Computed values

H3O⁺-assisted hydrolysis of the Ge–N bond of GeF3-NH2 (a model cluster for the oxidized germanium nitride surface) in water, 3 further explicit waters, etchant at 1 mol/L, associative path by LC-ωPBE-D3(BJ)/SMD//B3LYP-D4 (remark: this method missed its lab check; the change with temperature is unreliable) → log10(k_Eyring/s⁻¹) per bond at 80 °C with 1 mol/L etchant -2.6, log10(k_Eyring/s⁻¹) per bond at 160 °C with 1 mol/L etchant 0.3
reaction Ru(tmm)* → Ru(CH2C(CH)CH2)* + H* on Al/Ru-terminated RuAl(110), tmm: trimethylenemethane by RPBE//rev-vdW-DF2 (remark: this method puts whole depositions too far uphill) → reaction energy E_rxn, non-interacting separate adsorbates -0.13 eV
Si dangling bond (backed by two Si and one O) with added CH3 near the interface of SiO2 on Si0.75Ge0.25(001) strained to Si, 0.8 Å into the Si0.75Ge0.25 from interface 2 by HSE06 (remark: one site in one model; the site was built around H, so may be tight; a lower structure may be missing; its depth differs with its charge; not checked against measurements) → passivation reaction energy (negative if exothermic) exchanging atoms with graphite and H2 molecules (Fermi level at mid-gap of Si0.75Ge0.25) -0.64 eV, passivation energy E_pass (CH4 in, 1/2 H2 out, negative = exothermic) at midgap Fermi level of Si0.75Ge0.25 0.73 eV
BaTiO3 in the perovskite structure with 4 Bi and 4 Sc substituting for Ba and Ti, respectively, per 8 f.u., one quasi-random cell, stress-free, space group Cc, pseudocubic axes a ≤ b ≤ c, single domain at 0 K and fixed strain by r²SCAN+rVV10 with PBEsol's Born charges and ε∞ (remark: this method missed its lab check; the cell is polar, so this may be a frozen ferroelectric's response) → average static dielectric constant 39.8, static κ along the a axis 47.6, static relative permittivity along the b axis 47.6, ε_c(0) 24.2
(2×1)-reconstructed Ge(100) surface with each dimer atom capped by one H, N atom (in C6H18N3Ti; bonded to 2 C and Ti; one of 3 alike) of the adsorbed product of the step Ge-H* + Ti(NMe2)4 → Ge-Ti(NMe2)3* + HNMe2, coverage 0.78 per nm² by HSE06 ΔSCF on r²SCAN+rVV10 geometries (remark: not checked against measurements; the product may have lower forms) → N 1s photoemission binding-energy shift ΔE_b from the N site bonded to 2 C and Ti in an isolated TDMAT molecule 0.03 eV
amorphous In-Ga-Zn oxide (In:Ga:Zn = 3:1:1), O atom (bonded to 4 In; 3.16 Å from the defect) at interstitial H (charge -1; as H on metal; nearest metals Zn at 1.9 Å, In at 1.9 Å, In at 2.1 Å, In at 3.1 Å and In at 3.2 Å) by HSE06 on r²SCAN geometries (remark: such values missed their lab check; a learned potential made the glass; usually not the lowest form at this charge; includes a lasting rearrangement of the glass) → electric quadrupole coupling constant C_Q of the O-17 nucleus 4.20 MHz
β-ZrF4(100) with one added ZrF4 unit, reaction Zr* + 4 F* + 4 Si(CH3)3(OCH3)(g) → Zr(OCH3)4(g) + 4 SiF(CH3)3(g) at the added Zr atom (originally bonded to 6 F), 1.54 nm² cell by ωB97M-V//r²SCAN+rVV10 (remark: r2SCAN+rVV10 missed its lab check on which materials etch) → net reaction energy per atom removed 1.82 eV
Ho-doped m-HfO2 (P21/c), 6.25 cat% Ho, with 1.56% compensating O vacancies, stress-free, one quasi-random Hf30Ho2O63 cell by r²SCAN+rVV10 → mean Ho charge state from Bader partitioning, positive for electron loss 2.20 e, mean Hf charge state from Bader partitioning, positive for electron loss 2.72 e, mean O charge state from Bader partitioning, positive for electron loss -1.36 e
iPr-dad adsorbed on Al-terminated NiAl(100), iPr-dad: 1,4-diisopropyl-1,4-diazabutadiene by RPBE//rev-vdW-DF2 (remark: the same calculation in rev-vdW-DF2 missed its lab check) → adsorption energy (negative values indicate binding) -2.08 eV, formation energy taking CH4(g), NH3(g) and H2(g) as reference states 7.51 eV
Pca21-phase Hf0.5Zr0.5O2 doped with 3.12% La and 3.12% Gd (cation-site basis) and containing 1.56% compensating O vacancies (O-site basis), stress-free, one quasi-random Hf15Zr15LaGdO63 cell, uniform polarization reversal with the polar and spacer layers swapping roles by r²SCAN+rVV10 (remark: not checked against measurements) → ferroelectric switching barrier 53.0 meV per formula unit, E_reversed − E_initial (dopants fixed in place) 17.2 meV per formula unit, P_sp (half the switching charge along c) 48.0 μC/cm2
hexagonal La2O3 (P-3m1), Cr on La's site, net spin 4 μB at charge -1 and 5 μB at charge -2, in a metastable form at charge -1 by r2SCAN (remark: one charge is never the lowest (negative U); the spin is unsure; the host also self-traps holes; such barriers missed their lab check, and real ones can be far lower) → activation barrier for capture of a hole at charge -2, Marcus model 1.96 eV
Si0.75Ge0.25(001) channel strained to Si with HfO2/SiO2 as gate dielectric, O atom (bonded to 2 Si at 1.61 to 1.62 Å with an angle of 142°; 4.8 Å from the defect's centre; 1.1 Å into the amorphous SiO2 from the Si0.75Ge0.25/SiO2 interface at the channel's upper face) at a Si vacancy with added 3 H (charge +1; 2.9 Å into the Si0.75Ge0.25 from the Si0.75Ge0.25/SiO2 interface at the channel's upper face) in a stack by PBEsol ΔSCF on HSE06 geometries (remark: atoms' shifts narrowly missed their lab check; one small model of the interface; the alloy is an ordered stand-in) → O 1s CLS vs. the average BE in the interior of the defect-free a-SiO2 layer atop the channel -0.48 eV, ground-state part of the O 1s core-level binding-energy shift vs. the average line in defect-free a-SiO2 on the channel's upper face 0.01 eV, final-state part of the O 1s CLS referenced to the defect-free amorphous SiO2 mean line on the channel's upper face -0.49 eV
gaseous Ru(EtCp)(dmpd), name: (2,4-dimethylpentadienyl)(ethylcyclopentadienyl)ruthenium (DER) by binary-encounter-Bethe (BEB) theory on G0W0 levels//ωB97X-D3(BJ) (remark: not checked against measurements) → total electron-impact ionization cross section at 8 eV 0.315 Å², total electron-impact ionization cross section at 10 eV 2.15 Å², total electron-impact ionization cross section at 12 eV 4.49 Å², total electron-impact ionization cross section at 15 eV 9.61 Å², total electron-impact ionization cross section at 20 eV 19.4 Å², total electron-impact ionization cross section at 30 eV 33.1 Å²
bare Al(111), C atom (bonded to 2 H, O and C; one of 4 alike) of intact adsorbed Si(OEt)4, coverage 0.91 per nm² by r²SCAN on r²SCAN+rVV10 geometries → Bader charge on C in the ground state 0.50 e, range of initial-state C 1s core-level shifts among like atoms (max − min) 0.27 eV
bare Ir(111) surface, Cl atom (bonded to Ge, and to Ir of the surface; one of 3 alike) of intact adsorbed GeCl4, coverage 0.98 per nm² by r²SCAN ΔSCF on r²SCAN+rVV10 geometries (remark: not checked against measurements; partly dissociated, with a bond stretched by over 18%; at best metastable, as a reacted form is lower) → BE(Cl 2p3/2) + Φ(adsorbate-free surface) − BE(Cl 2p3/2, Cl bonded to Ge in GeCl4 gas) -3.12 eV, Cl 2p3/2 BE shift, initial-state part (adsorbate-free surface WF added, reference: Cl bonded to Ge in gas-phase GeCl4) -0.05 eV, Cl 2p3/2 BE shift due to final-state effects, referenced to Cl bound to Ge in GeCl4 vapor (WF of the adsorbate-free surface added to the BE) -3.07 eV
Si2H6* → 2 SiH3* on Br-precovered Mo(321) (6.3 Br/nm²), 1.11 nm² cell by rev-vdW-DF2 (remark: this method missed its lab check on clean surfaces' barriers; an adsorbed state may be short-lived; it may split as it lands; the barrier may be far too high, as the path may not begin at the reactant's lowest pose; the layer rearranges into a higher form than its reference, and a lower one may exist; only an estimate, as no saddle converged) → E_TS − E_IS, with the adsorbed reactant as initial state 0.89 eV
hydroxylated wurtzite ZnO(0001), with 5.6 bridging OH per nm², surface O atom (bonded to H and Zn, and to Zn of the adsorbate; donating an H bond to O; 0.7 Å above the adsorbate-free surface's top heavy atom) beside the adsorbed product of the step O-ZnMe* + H2O → O-Zn(OH)* + CH4 (earlier: ZnMe2 binds at O-H and loses Me as CH4), coverage 0.92 per nm² by PBEsol ΔSCF on r²SCAN+rVV10 geometries (remark: its lab check passed, but had no case like this; the slab has an unscreened polarization field; the slab's own field lowers the top's lines by roughly 0.2 eV against the substrate's; the product may have lower forms) → BE(O 1s) relative to E_vac of the surface prior to adsorption (single-line experimental calibration) 534.63 eV, ΔBE(O 1s) vs. the substrate peak 1.11 eV
antipolar Pbca-ZrO2 with 3.12% of the host cations replaced by silicon and 3.12% by tin, stress-free, one quasi-random Zr30SiSnO64 cell by PBEsol (remark: not checked against measurements) → energy relative to the polar orthorhombic Pca2_1 phase 4.4 meV per formula unit
MoP (#187), vacancy-mediated germanium diffusion, on P's site, paired with a vacancy of P by r2SCAN → net Bader charge of the Ge atom in the transition state -0.38 e, Ge magnetic moment at the saddle point 0 μB, defect relaxation volume in the saddle-point configuration 0.0 Å3, nearest germanium-molybdenum distance at the transition state 2.51 Å, nearest germanium-phosphorus distance at the transition state 3.12 Å
single W adatom on the Hf(0001) surface by PBEsol (remark: the same calculation in r2SCAN+rVV10 missed its lab check on barriers; the search for paths was incomplete; functionals disagree on its spin) → exchange-mechanism migration barrier of the adatom at the surface 0.819 eV
gas-phase dissociation AsH(OiPr)2⁻ → AsH(OiPr) + OiPr⁻ by ωB97M-V//ωB97X-D3(BJ) (remark: not checked against measurements) → ΔE of dissociation at 0 K 1.49 eV
MoSi2 thermal ALD using MoO2Cl2 as the first precursor and Si3H8 as the second, on the Mo/Si-terminated tetragonal MoSi2(110) substrate, doses: 10 Pa for 2 s then 100 Pa for 10 s, with 5 s purges by a mean-field microkinetic model on r²SCAN+rVV10//rev-vdW-DF2 (worse than guessing on published processes) (remark: this model missed its lab check; some by-products' volatility is assumed; no growth of MoSi2, with solid SiO2 favoured; that may be false, as this functional puts deposition too far uphill; not yet steady) → net GPC (Mo, 200 °C) 0.015 atoms/nm², net GPC (Si, 200 °C) 0.031 atoms/nm²
polar orthorhombic (Pca21) HfO2 with La on 9.38% of the cation sites and V on 9.38% of the cation sites, stress-free, one quasi-random Hf26La3V3O64 cell by r²SCAN+rVV10 (remark: not checked against measurements; the polar phase is strongly distorted) → one third of the trace of the optical dielectric tensor 4.93
zincblende GaP (#216), substitutional mercury impurity at the gallium site (Hg_{Ga}), charge 0, spin 1/2, about Cs symmetry, nucleus: P with 4 Ga at 2.36 to 2.37 Å, 3.76 Å from the atom with the most spin, mean of 2 alike by PBEsol on HSE06 geometries (remark: probably depends on the cell's size; sensitive to the k-mesh) → net spin within the atom's Voronoi cell 0.032 electrons